Computed values

SiHCl3* → SiCl3* + H* on NbSi2(10-12), Si-terminated, 3.9 CH3O nm⁻² precoverage, lateral cell area: 1.53 nm² by optB88-vdW//rev-vdW-DF2 (remark: the same calculation in rev-vdW-DF2 missed its lab check on clean surfaces' barriers; the saddle is mainly another motion than the bond's breaking) => Ea,app (from the gas-phase reactant) -0.40 eV
(110)-oriented GaP surface, otherwise free of adsorbates, reaction H* + H* → H2(g) (recombinative desorption) at two bonded surface atoms (Ga-H and P-H), lateral cell size 1.25 nm² by r2SCAN+rVV10 (remark: its k-points omit Γ, so the gap may be too wide) => calculated thin-slab band gap including surface states before the reaction 1.93 eV, calculated thin-slab band gap including surface states at the transition state 1.97 eV, calculated thin-slab Eg including surface states after reaction and desorption of any gaseous byproduct 1.87 eV
bare (01-12) facet of Cr2O3, reaction Cr(CH3COO)2* + CH3COOH(g) → Cr(CH3COO)3* + H* (on O) at a top Cr atom (originally bonded to 5 O), A = 1.32 nm² per surface cell by HSE06-D3(BJ)//r2SCAN+rVV10 (remark: not checked against measurements; a state may be metastable; the last uptake includes an O atom's return to its site) => ligand uptake energy (negative = exothermic) -2.40 eV
a shorted capacitor of wurtzite Zn0.67Mg0.33O (0001) between W(110) electrodes, 8 cation planes thick, ordered alloy with zigzag chains of the rarer cation, bcc W strained to fit the film, single domain by PBEsol on r2SCAN+rVV10 geometries (remark: the same calculation in HSE06 missed its lab check; the electrode is strained by up to 5.7%; an interface reacted; carriers spilled into the film in r2SCAN+rVV10, so barriers and fields reflect a pinned band edge, not the interface) => electron barrier height for polarization directed away from the interface -0.76 eV, n-type SBH (polarization into the interface) -0.16 eV, φBp at the interface where P points from the electrode into the film 2.37 eV, p-type SBH (polarization into the interface) 1.77 eV
bond-breaking step (CH3)2NNH2* → CH3N(CH2)NH2* + hydrogen adatom on molybdenum (110) with a preadsorbed (CH3)3CN density of 2.9 nm⁻², lateral cell area: 1.75 nm² by RPBE//rev-vdW-DF2 (remark: the clean surface's cell may differ in width) => transition-state destabilisation relative to the clean surface, both energies referenced to the gas (positive = less stable) 1.99 eV
the gas-phase protolysis TaBr2I3 + HI → TaBrI4 + HBr by transition-state theory with Eckart tunneling on ωB97M-V//ωB97X-D3(BJ) (remark: this method missed its lab check on rates) => log10 of the per-collision reaction probability at 100 °C in the high-pressure limit -9.2, log10 of the per-collision reaction probability at 200 °C in the high-pressure limit -8.1, log10 of the per-collision reaction probability at 300 °C in the high-pressure limit -7.4, log10 of the per-collision reaction probability at 400 °C in the high-pressure limit -6.9
Ta2AlC (space group P63/mmc), F trapped at a vacancy of C, F next to 3 Ta and 3 Al, including the vacancy's formation, F taken from HF with release of H2, removed C referred to the pure element by r2SCAN (remark: not checked against measurements; a site further from the vacancy may bind it more) => solution energy without ZPE correction 3.51 eV, heat of solution with zero-point correction 3.47 eV
monoclinic ZrO2 (space group P21/c), Nb on Zr's site next to a vacancy of O, charge +2, spin 1/2, on the O site with 3 Zr at a mean 2.09 Å, about C1 symmetry, nucleus: O with 1 Nb at 1.93 Å and 2 Zr at 2.18 to 2.24 Å, 1.93 Å from the atom with the most spin by HSE06 => ¹⁷O A-tensor eigenvalue of smallest magnitude -3.02 MHz, ¹⁷O A-tensor eigenvalue of intermediate magnitude 3.99 MHz, ¹⁷O HFC principal value Aii (greatest in magnitude) 8.79 MHz, core-polarization contribution to the ¹⁷O isotropic hyperfine coupling constant -1.00 MHz
polar orthorhombic (Pca21) ZrO2 with Lu on 6.25% of the cation sites and compensating vacancies on 1.56% of the O sites, (001) film at -2% biaxial strain, one quasi-random Zr30Lu2O63 cell, uniform polarization reversal with the polar and spacer layers swapping roles by PBEsol (remark: the same calculation in r2SCAN+rVV10 missed its lab check; real films switch at far lower fields) => intrinsic coercive field from the maximum slope of the switching path, forward 8.2 MV/cm, intrinsic Ec from the steepest slope of the path (backward) 6.2 MV/cm
perovskite-type SrZrO3 with 2 In on the Zr sublattice and 1 vacancy on the O sublattice per 8 formula units, 0 K clamped monodomain response, lowest-energy atomic arrangement found, zero-stress geometry in Pm, axes apc ≤ bpc ≤ cpc by r2SCAN+rVV10 with PBEsol's Born charges and ε∞ (remark: this method missed its lab check) => mean static relative permittivity 27.4, static dielectric constant along a 30.7, zero-frequency dielectric constant for E ∥ b 25.8, static permittivity parallel to the c axis 25.7
Si-terminated HfSi(210) (lattice constants b < c < a) with adsorbed SiF3 by rev-vdW-DF2 => q_Bader(ads) -0.79 e, ΔWF on adsorption, 1.07 nm² per adsorbate 0.55 eV, highest harmonic wavenumber of the adsorbate 838 cm-1
HfC (hafnium carbide) (space group Fm-3m), vacancy-mediated migration of Co, replacing hafnium, with a hafnium-site vacancy as its partner by r2SCAN (remark: this method missed its lab check; a lower path may be missing) => diffusion activation energy at constant vacancy concentration 2.62 eV
GaAs (gallium arsenide), pair made of a substitutional B impurity at the Ga site and a substitutional Te impurity at the As site, charge +1, C3v symmetry, local vibrational mode: the 2nd highest of 2 by r2SCAN => change in harmonic wavenumber when the defect's boron-11 atom is replaced by boron-10 19.2 cm-1
the gas-phase insertion WH2Cp2 + SiHCl → WH(SiH2Cl)Cp2 by ωB97M-V//ωB97X-D3(BJ) (remark: this method missed its lab check on activation energies) => ΔH‡ (298 K, singlet path, vs. separated reactants) -19.7 kJ/mol
(110)-oriented silicon in which every top surface atom carries one H atom, etch step (*Si)Si(OH)3 + H2O(g) → *SiH + Si(OH)4(g) (H2O breaking the last Si-Si back bond; once the site has reacted with 2 H2O), 1.25 nm² slab model by transition-state theory on HSE06-D3(BJ)//r2SCAN+rVV10 (remark: r2SCAN+rVV10 missed its lab check on barriers) => log10 of the reaction rate per free site in s⁻¹ from the gas phase at 1 Torr and 25 °C -11.5, log10 of the reaction rate per free site in s⁻¹ from the gas phase at 1 Torr and 250 °C -5.9, log10 of the reaction rate per free site in s⁻¹ from the gas phase at 1 Torr and 600 °C -2.9, base-10 logarithm of the first-order rate constant in s⁻¹ for reaction of the adsorbed reactant at 25 °C -7.9, base-10 logarithm of the first-order rate constant in s⁻¹ for reaction of the adsorbed reactant at 250 °C 0.5, base-10 logarithm of the first-order rate constant in s⁻¹ for reaction of the adsorbed reactant at 600 °C 4.9
GaN (0001) bearing three Cl atoms for each four Ga atoms of the top layer, one impact of a neutral 15 eV Ar atom, along the surface normal, aimed 0.1 Å off the outermost atom (Cl), line of flight 0.13 Å from Cl located 2.1 Å above the top and 0.40 Å from Ga at the top, substrate at 0 K, at maximum projectile force by RPBE on r2SCAN geometries (remark: not checked against measurements; one trajectory, not a mean) => potential energy V (zero for the slab at rest with the projectile far away) 8.60 eV
sphalerite (zinc sulphide), substitutional Ir impurity at the Zn site by HSE06 => nearest-neighbor Ir-S distance (charge state -1) 2.31 Å, Ir dopant offset from the lattice site at q = -1 0.37 Å
N on O's site near the interface of SiO2 on the polar faces of Al0.25Ga0.75N, 1.3 Å into the amorphous SiO2 from interface 1, the metal face, (0001), of Al0.25Ga0.75N against SiO2, at a site bonded to 1 Ga + 2 Si by HSE06 (remark: one site in one model) => net spin moment, q = 0 1 μB, d_min of the N atom (bond to Si, q = 0) 1.798 Å, IAO charge of the N atom, charge state 0 -0.69 e, maximum on-site spin moment from Hirshfeld partitioning, on N, charge state 0 0.72 μB
amorphous 1:4:1 indium-gallium-zinc oxide, O atom (of a hydroxyl; neighbours Ga at 2.08 Å (which has 6 O), In at 2.11 Å (5 O), In at 2.46 Å (5 O); H at 0.969 Å; 0.97 Å from the defect) at interstitial H (charge -1; as a hydroxyl; nearest metals In at 2.4 Å, Ga at 2.5 Å, Ga at 2.7 Å, In at 2.8 Å and In at 2.8 Å) by LAK on r2SCAN geometries (remark: such values missed their lab check; a learned potential made the glass; metals trap two of the electrons, and in HSE06 such forms are almost never as stable as charge +1; includes a lasting rearrangement of the glass) => ¹⁷O C_Q -7.19 MHz, quadrupolar asymmetry 0.56
a-Nb2O5, reaction Nb-O + H2 → Nb-H + H-O of one molecule with one Nb-O bond, a single typical 1.86 Å bond between the attacked Nb (bound to 6 O) and the leaving O (bound to 2 Nb, bond angle 145°) by PBE0-D3(BJ) on r2SCAN+rVV10 geometries (remark: the same calculation in r2SCAN+rVV10 missed its lab check on reaction energies; a learned potential made the glass; other bonds change too; the search is unsure in glasses with a metal; reducing the cations instead may be far more favourable; the attacked bond doesn't fully break) => energy change on reaction, starting from the free gas and the gas-free glass (negative when favoured) 1.03 eV
reaction Zr(CH3CH(CH2)CH3)Cp2Cl* → ZrCp2Cl* + CH3CH(CH2)CH3* on Al-terminated D023-ZrAl3(110) by optB88-vdW//rev-vdW-DF2 (remark: the same calculation in rev-vdW-DF2 missed its lab check; the saddle is mainly another motion than the bond's breaking) => intrinsic activation energy of the surface step, from the adsorbed reactant 0.47 eV
h-boron nitride (space group P63/mmc), pair made of a substitutional C impurity at the B site and a N vacancy, at the measured lattice, charge +1, spin 1/2, about C2v symmetry, nucleus: N with 3 B at 1.42 to 1.45 Å, 4.03 Å from the atom with the most spin, mean of 2 alike by PBEsol on HSE06 geometries => ¹⁴N Fermi contact hyperfine constant 10.3 MHz, dipolar hyperfine coupling T of ¹⁴N (A∥ = A_iso + 2T) 1.57 MHz, e²Qq/h (¹⁴N) -0.47 MHz, net spin within the atom's Voronoi cell 0.021 electrons
α-aluminum oxide, pair made of a substitutional Ga impurity at the Al site and a substitutional La impurity at the Al site, charge +1, spin 1/2, about C1 symmetry, nucleus: O with 3 Al at 1.87 to 2.00 Å and 1 O at 2.13 Å, with the most spin by HSE06 => isotropic hyperfine parameter a for ¹⁷O -54.8 MHz, anisotropic part b of the ¹⁷O hyperfine interaction (A∥ = a_iso + 2b) -95.0 MHz, CQ(¹⁷O) -9.34 MHz, η_EFG 0.31, net spin within the atom's Voronoi cell 0.580 electrons, l = 0 projected spin population in the atom's PAW sphere 0.011 electrons
Ru(CH2CHCH2)2(cod) adsorbed on Ru(0001) precovered with 7.5 CO per nm², 1.59 nm² cell, cod: 1,5-cyclooctadiene by r2SCAN+rVV10//rev-vdW-DF2 (remark: the same calculation in rev-vdW-DF2 missed its lab check on clean surfaces) => adsorbate binding energy (negative = attractive) -2.09 eV